{"compound": "clean TiN (100) facet", "system": "reaction [C3H7O]* + Ru(tmm)(CO)3 → [C3H7O]Ru(tmm)(CO)2* + CO (Ru(tmm)(CO)3 = tricarbonyl(trimethylenemethane)ruthenium) at a full inhibitor layer of isopropanol (bound by iPrOH → C3H7O* + ½ H2; 5.0 per nm²), 1.78 nm² cell, gas at 10 Pa", "method": "transition-state theory on optB88-vdW//r2SCAN+rVV10", "remark": "not checked against measurements; from a constrained structure, not a true saddle; with estimated vibrations", "log10 of the rate constant of the reaction from the adsorbed state in s⁻¹ (250 °C)": -46.8}
{"compound": "amorphous HfO2 with 6.7 OH per nm²", "system": "diethylzinc adsorbed on a full inhibitor layer of (dimethylamino)trimethylsilane (bound by SiMe3(NMe2) + H* → SiC3H9* + C2H7N; 2.5 per nm²), less one molecule per cell,, 1.19 nm² cell, gas at 10 Pa", "method": "transition-state theory on rev-vdW-DF2//r2SCAN+rVV10", "remark": "not checked against measurements; one patch of a glass that a learned potential made; with estimated vibrations", "log10 of the equilibrium fractional coverage by the intact molecule, ignoring reactions (250 °C)": -6.8}